Simulation summary

Calculations on the Si–N bond-breaking reaction between OH⁻ and a cluster mimicking silicon nitride (Si(NHSiH3)2(OH)-NHSiH3) under aqueous conditions (with 3 extra explicit water molecules and 1 M etchant, via an associative route) with LC-ωPBE-D3(BJ)/SMD//B3LYP-D4 (remark: this method missed its lab check; ωB97M-V's Si-N barriers are far below those from measured etch rates) yield a Gibbs energy of activation at 25 °C taken as the largest increase from the reactants or any preceding minimum of 64.0 kJ/mol and a decadic logarithm of the Eyring–Polanyi rate per bond in s⁻¹ at 25 °C with etchant at 1 mol dm⁻³ of 1.6.
Calculations on the oxidation of the Si-Si linkage in SiH(SiH3)(OH)-SiH3 (a molecular model of silicon) in aqueous media with H2O2 as the oxidant (1 M etchant, 3 extra explicit solvent waters, competing path to the lowest found, oxidation in multiple steps) with ωB97M-V/SMD//B3LYP-D4 (remark: this method missed its lab check) yield a Gibbs energy of activation at 25 °C taken as the largest increase from the reactants or any preceding minimum of 112.0 kJ/mol.
With ωB97M-V/C-PCM//B3LYP-D4, we obtain for the aqueous cleavage of the Ta-O bond of TaO(OH)2-OTaO(OH)2 (a cluster model of Ta2O5) by HF (3 further explicit waters, etchant at 1 mol/L, an alternative to the lowest path found, a path on which the metal first binds the new group) (remark: this method missed its lab check; the metal has fewer neighbors than in many solids, so may react far more easily than its film; the metal may hold too few waters; ωB97M-V's barriers on metals are below measured ones; forms with a further bridge, which can be much lower, were left out) a Gibbs energy of activation at 25 °C taken as the largest increase from the reactants or any preceding minimum of 135.2 kJ/mol.
Calculations on Ge-Ge bond oxidation by aqueous peracetic acid (Ge cluster model Ge(GeH3)3-GeH3) (3 additional explicit water molecules, 1 M etchant, single-step oxidation) with PBE0-D3(BJ)/SMD//B3LYP-D4 (remark: this method missed its lab check; B3LYP-D4 and ωB97M-V disagree, so the saddle may be misplaced; ωB97M-V's barriers for Ge and SiGe are far above those from measured etch rates) yield a Gibbs energy of activation at 25 °C taken as the largest increase from the reactants or any preceding minimum of 130.0 kJ/mol and a decadic logarithm of the Eyring–Polanyi rate per bond in s⁻¹ at 25 °C with etchant at 1 mol dm⁻³ of -10.0.
With ωB97M-V/SMD//B3LYP-D4, we obtain for Si–Si bond oxidation in Si(SiH3)2(OH)-SiH3 (Si cluster model) by aqueous HO2⁻ (multi-step oxidation in 1 M etchant, no added explicit water molecules) (remark: this method missed its lab check; with so few waters the separated reactants lie too high, so the etchant seems too reactive) a Gibbs energy of activation at 25 °C taken as the largest increase from the reactants or any preceding minimum of 38.2 kJ/mol and a decadic logarithm of the Eyring–Polanyi rate per bond in s⁻¹ at 25 °C with etchant at 1 mol dm⁻³ of 6.1.
With ωB97M-V/C-PCM//B3LYP-D4, we obtain for the aqueous oxidation of the Si-Si bond of Si(BH3⁻)(SiH3)(OH)-SiH3 (a cluster model of silicon with boron) by HO2⁻ (3 additional explicit water molecules, 1 M etchant, single-step oxidation, alternative to the lowest pathway found) (remark: this method missed its lab check; continuum solvation is poor at so high a charge) a Gibbs energy of activation at 25 °C taken as the largest increase from the reactants or any preceding minimum of 62.6 kJ/mol.
With r²SCAN-D4/SMD//B3LYP-D4, we obtain for In–P bond scission in aqueous In(OH)2(H2O)-PH2, a molecular model of InP, by H2O with the aid of NH3 (explicit solvation by 3 extra H2O, etchant conc. 1 M, alternate mechanism to the lowest found, via initial addition of the new ligand to the metal) (remark: this method missed its lab check; the metal has fewer neighbors than in many solids, so may react far more easily than its film; the metal may hold too few waters; ωB97M-V's barriers on metals are below measured ones) a Gibbs energy of activation at 25 °C taken as the largest increase from the reactants or any preceding minimum of 86.6 kJ/mol.
Calculations on the aqueous Si(OH)3-OSiH3 + HF2⁻ reaction (Si–O cleavage, SiO2 cluster model) (with 3 extra explicit water molecules and 1 M etchant, via an associative route) with PBE0-D3(BJ)/SMD//B3LYP-D4 (remark: this method missed its lab check) yield a Gibbs energy of activation at 25 °C taken as the largest increase from the reactants or any preceding minimum of 47.8 kJ/mol and a decadic logarithm of the Eyring–Polanyi rate per bond in s⁻¹ at 25 °C with etchant at 1 mol dm⁻³ of 4.4.
Calculations on the reaction SiH2(SiH3)-SiH3 + H3PO4 (Si-Si cleavage, aqueous, Si cluster model) (reactants plus 3 explicit H2O, etchant conc. 1 M, direct non-adduct route) with PBE0-D3(BJ)/SMD//B3LYP-D4 (remark: this method missed its lab check) yield a Gibbs energy of activation at 25 °C taken as the largest increase from the reactants or any preceding minimum of 132.5 kJ/mol and a decadic logarithm of the Eyring–Polanyi rate per bond in s⁻¹ at 25 °C with etchant at 1 mol dm⁻³ of -10.4.
Calculations on the aqueous cleavage of the Si-C bond of SiF-CH2 at a corner of the cage Si4(CH2)6, whose other corners bear H (a cluster model of SiC) by OH⁻ (with 3 extra explicit water molecules and 1 M etchant, via an associative route) with ωB97M-V/C-PCM//B3LYP-D4 (remark: this method missed its lab check) yield a Gibbs energy of activation at 25 °C taken as the largest increase from the reactants or any preceding minimum of 110.3 kJ/mol and a decadic logarithm of the Eyring–Polanyi rate per bond in s⁻¹ at 25 °C with etchant at 1 mol dm⁻³ of -6.5.
Calculations on HCl attack on an Al(OH)2(H2O)-SbH2 cluster representing AlSb with Al–Sb bond rupture in aqueous medium (3 extra explicit H2O, preassociated etchant at 1 mol/L, alternative to the lowest path found, direct route, no adduct) with LC-ωPBE-D3(BJ)/SMD//B3LYP-D4 (remark: this method missed its lab check; the metal has fewer neighbors than in many solids, so may react far more easily than its film; the metal may hold too few waters; ωB97M-V's barriers on metals are below measured ones) yield a Gibbs energy of activation at 25 °C taken as the largest increase from the reactants or any preceding minimum of 54.3 kJ/mol.
With PBE0-D3(BJ)/SMD//B3LYP-D4, we obtain for the aqueous cleavage of the Hf-O bond of Hf(OH)3-OTi(OH)3 (a cluster model of doped or mixed HfO2) by HCl (3 further explicit waters, etchant at 1 mol/L, its parts already together, a path on which the metal first binds the new group) (remark: this method missed its lab check; the metal has fewer neighbors than in many solids, so may react far more easily than its film; the metal may hold too few waters; ωB97M-V's barriers on metals are below measured ones; forms with a further bridge, which can be much lower, were left out) a Gibbs energy of activation at 25 °C taken as the largest increase from the reactants or any preceding minimum of 72.6 kJ/mol and a common logarithm of the transition-state theory (TST) rate per bond per second with 1 molar pre-associated etchant at 25 °C of 0.1.
With PBE0-D3(BJ)/SMD//B3LYP-D4, we obtain for the aqueous cleavage of the Si-Si bond of SiH3-SiH3 (a cluster model of silicon) by water (helped by F⁻) (reactants plus 3 explicit H2O, etchant conc. 1 M, direct non-adduct route) (remark: this method missed its lab check; rough, as its top isn't a saddle) a Gibbs energy of activation at 25 °C taken as the largest increase from the reactants or any preceding minimum of 109.9 kJ/mol and a decadic logarithm of the Eyring–Polanyi rate per bond in s⁻¹ at 25 °C with etchant at 1 mol dm⁻³ of -6.5.
Calculations on the HF-assisted hydrolysis of the Si–Si bond in the silicon cluster model Si(OH)3-SiH3 in aqueous solution (with 3 extra explicit water molecules and 1 M etchant, via an associative route) with ωB97M-V/SMD//B3LYP-D4 (remark: this method missed its lab check) yield a Gibbs energy of activation at 25 °C taken as the largest increase from the reactants or any preceding minimum of 105.4 kJ/mol, a decadic logarithm of the Eyring–Polanyi rate per bond in s⁻¹ at 25 °C with etchant at 1 mol dm⁻³ of -5.7 and a log10 of the bimolecular Eyring rate constant per bond (L mol⁻¹ s⁻¹, 25 °C, dilute limit) of -5.7.
Calculations on the aqueous cleavage of the In-P bond of In(OH)2(H2O)-PH2 (a cluster model of InP) by water (no further explicit waters, etchant at 1 mol/L, hydrolysis) with DLPNO-CCSD(T)/CBS//B3LYP-D4 plus ωB97M-V/SMD solvation (remark: this method missed its lab check; a lower path may exist; the metal has fewer neighbors than in many solids, so may react far more easily than its film; the metal may hold too few waters; ωB97M-V's barriers on metals are below measured ones) yield a Gibbs energy of activation at 25 °C taken as the largest increase from the reactants or any preceding minimum of 136.9 kJ/mol and a log10(k_Eyring/s⁻¹) per bond at 25 °C in pure water of -11.2.
With PBE0-D3(BJ)/SMD//B3LYP-D4, we obtain for the aqueous cleavage of the B-N bond of B(OH)2-NHBH2 (a cluster model of boron nitride) by water (helped by H3PO4) (explicit solvation by 3 further H2O, 1 mol dm⁻³ etchant, associative mechanism as an alternative to the lowest route found) (remark: this method missed its lab check) a Gibbs energy of activation at 25 °C taken as the largest increase from the reactants or any preceding minimum of 79.4 kJ/mol.
With PBE0-D3(BJ)/SMD//B3LYP-D4, we obtain for the aqueous cleavage of the Si-H bond of Si(SiH3)(CH3)(OH)-H (a cluster model of silicon with carbon) by F⁻ (3 further explicit waters, etchant at 1 mol/L, associative path) (remark: this method missed its lab check) a Gibbs energy of activation at 25 °C taken as the largest increase from the reactants or any preceding minimum of 80.5 kJ/mol and a decadic logarithm of the Eyring–Polanyi rate per bond in s⁻¹ at 25 °C with etchant at 1 mol dm⁻³ of -1.3.
Calculations on the aqueous cleavage of the Si-C bond of Si(OSiH3)2(OH)-CH3 (a cluster model of a low-k organosilicate) by water (3 further explicit waters, in pure water, associative path) with r²SCAN-D4/SMD//B3LYP-D4 (remark: this method missed its lab check) yield a Gibbs energy of activation at 25 °C taken as the largest increase from the reactants or any preceding minimum of 183.9 kJ/mol and a log10(k_Eyring/s⁻¹) per bond at 25 °C in pure water of -19.4.
Calculations on aqueous Si–O scission in a Si(OH)3-OSiH3 cluster used to model SiO2 (H2O as the attacking species, H2PO4⁻ as the assisting anion) (explicit solvation by 3 further H2O, 1 mol dm⁻³ etchant, associative mechanism as an alternative to the lowest route found) with PBE0-D3(BJ)/SMD//B3LYP-D4 (remark: this method missed its lab check) yield a Gibbs energy of activation at 25 °C taken as the largest increase from the reactants or any preceding minimum of 68.1 kJ/mol.
With PBE0-D3(BJ)/SMD//B3LYP-D4, we obtain for the aqueous cleavage of the Si-O bond of Si(OSi(OH)3)2F-OSi(OH)3 (a cluster model of SiO2) by H3PO4 (3 further explicit waters, etchant at 1 mol/L, associative path) (remark: this method missed its lab check) a Gibbs energy of activation at 25 °C taken as the largest increase from the reactants or any preceding minimum of 77.0 kJ/mol and a decadic logarithm of the Eyring–Polanyi rate per bond in s⁻¹ at 25 °C with etchant at 1 mol dm⁻³ of -0.7.
Calculations on the aqueous-phase reaction of F⁻ with Si(SiH3)(OH)F-SiH3 (Si cluster model) that breaks the Si-Si bond (explicit solvation by 3 further H2O, 1 mol dm⁻³ etchant, associative mechanism as an alternative to the lowest route found) with ωB97M-V/SMD//B3LYP-D4 (remark: this method missed its lab check) yield a Gibbs energy of activation at 25 °C taken as the largest increase from the reactants or any preceding minimum of 43.3 kJ/mol.
With r²SCAN-D4/SMD//B3LYP-D4, we obtain for the aqueous cleavage of the Si-O bond of Si(OSi(OH)3)F2-OSi(OH)3 (a cluster model of SiO2) by HF with H3O⁺ (associative alternative to the most favorable pathway found, 1 M etchant as a preformed complex, 3 added explicit waters) (remark: this method missed its lab check) a Gibbs energy of activation at 25 °C taken as the largest increase from the reactants or any preceding minimum of 42.8 kJ/mol.
With ωB97M-V/SMD//B3LYP-D4, we obtain for HCl attack on a GaCl2(H2O)-PH2 cluster representing GaP with Ga–P bond rupture in aqueous medium (microsolvated by 3 additional H2O, c(preassociated etchant) = 1 mol/L, entering ligand first adds to the metal center) (remark: this method missed its lab check; the metal has fewer neighbors than in many solids, so may react far more easily than its film; the metal may hold too few waters; ωB97M-V's barriers on metals are below measured ones) a Gibbs energy of activation at 25 °C taken as the largest increase from the reactants or any preceding minimum of 39.0 kJ/mol and a common logarithm of the transition-state theory (TST) rate per bond per second with 1 molar pre-associated etchant at 25 °C of 6.0.
Calculations on aqueous Ge-H bond hydrolysis in GeH2(GeH3)-H (a Ge model cluster) (direct mechanism in pure water, no adduct, 3 extra explicit H2O) with LC-ωPBE-D3(BJ)/SMD//B3LYP-D4 (remark: this method missed its lab check; ωB97M-V's barriers for Ge and SiGe are far above those from measured etch rates) yield a Gibbs energy of activation at 25 °C taken as the largest increase from the reactants or any preceding minimum of 189.8 kJ/mol and a log10(k_Eyring/s⁻¹) per bond at 25 °C in pure water of -20.5.